Calculated properties

Crystal  System  Functional  Remark  Result
interstitial O at the coincidence interface of NiAl(110) with Si-terminated 3C-SiC(111)  most stable site, one solute atom per 1.16 nm², matched at 10:14 surface cells, rotated by 10.9°, SiC strained by 1.4% and -0.6%  r²SCAN  an idealized interface, with no sites tried inside the SiC  distance from the O solute to the nearest Si atom 1.68 angstrom; distance from the O solute to the nearest Al atom 1.85 angstrom; distance from the O solute to the nearest Ni atom 2.08 angstrom; QTAIM charge of the O solute -1.75 e; Hirshfeld-partitioned magnetic moment of solute O 0.00 μB; O solute Voronoi volume 9.6 Å³
interstitial O at the Σ3 (112)[1-10] symmetric tilt grain boundary in fluorite CoSi2  solute at its minimum-energy site, area per solute 1.04 nm²  r²SCAN  -  distance from the O solute to the nearest Si atom 1.76 angstrom; QTAIM charge of the O solute -1.76 e; O solute Voronoi volume 10.7 Å³
interstitial O at the coincidence interface of C54 TiSi2(001) with Ru(0001)  most stable site, one solute atom per 0.79 nm², matched at 1:3 surface cells, rotated by 29.9°, Ru strained by 2% and 1.4%, with a the shortest axis and c the longest  r²SCAN  an idealized interface, with no sites tried inside the Ru  distance from the O solute to the nearest Si atom 1.78 angstrom; distance from the O solute to the nearest Ti atom 1.94 angstrom; QTAIM charge of the O solute -1.69 e; O solute Voronoi volume 9.2 Å³
interstitial O at the (011) twin grain boundary in C54-phase TiSi₂  most stable site, one solute atom per 1.13 nm², with a the shortest axis and c the longest  r²SCAN  -  distance from the O solute to the nearest Si atom 1.69 angstrom; distance from the O solute to the nearest Ti atom 2.10 angstrom; QTAIM charge of the O solute -1.74 e; O solute Voronoi volume 10.8 Å³